Computed values

r2SCAN predicts that Mg2Pd3Al5 (space group Cmc21) has a ΔE_f of -0.56 eV per atom.